First-principles data

Ni diffusion via vacancies in molybdenum phosphide (P-6m2) (on Mo's site, paired with a vacancy of Mo) was studied in optB86b-vdW on r2SCAN geometries (remark: the same calculation in r2SCAN missed its lab check), where its diffusion activation energy at constant vacancy concentration equals 3.57 eV.
Ca diffusion via vacancies in tantalum diboride (P6/mmm) (on Ta's site, paired with a vacancy of Ta) was studied in r2SCAN (remark: this method missed its lab check; the ideal crystal is unstable in this method), where its diffusion activation energy at constant vacancy concentration equals 6.42 eV.
Zn migration by the vacancy mechanism in NbB2 (P6/mmm) (on Nb's site, paired with a vacancy of Nb) was studied in PBEsol on r2SCAN geometries (remark: the same calculation in r2SCAN missed its lab check; an upper bound), where its diffusion activation energy at constant vacancy concentration equals 5.49 eV.
Re diffusion via vacancies in ruthenium aluminide (Pm-3m) (on Al's site, paired with a vacancy of Al) was studied in r2SCAN (remark: this method missed its lab check; the vacancy wasn't relaxed in its final electronic state), where its diffusion activation energy at constant vacancy concentration equals 4.79 eV.
Pd diffusion via vacancies in zirconium diboride (P6/mmm) (on Zr's site, paired with a vacancy of Zr) was studied in PBEsol on r2SCAN geometries (remark: the same calculation in r2SCAN missed its lab check; may not be converged with the cell's size), where its diffusion activation energy at constant vacancy concentration equals 4.37 eV.
Within PBEsol on r2SCAN geometries, Pt diffusion via vacancies in niobium disilicide (P6222) (on Nb's site, paired with a vacancy of Nb) (remark: the same calculation in r2SCAN missed its lab check; an upper bound) is found to have a diffusion activation energy at constant vacancy concentration of 4.61 eV.
Os migration by the vacancy mechanism in ScAl (Pm-3m) (starting from Os on Sc's site and a vacancy of Sc, whose lowest pair has Os moved to Al's site) was studied in r2SCAN (remark: this method missed its lab check), where its diffusion activation energy at constant vacancy concentration equals 1.17 eV.
Within RPBE on r2SCAN geometries, Zr diffusion via vacancies in titanium silicon carbide (P63/mmc) (on Si's site, paired with a vacancy of Si) (remark: the same calculation in r2SCAN missed its lab check) is found to have a diffusion activation energy at constant vacancy concentration of 1.04 eV.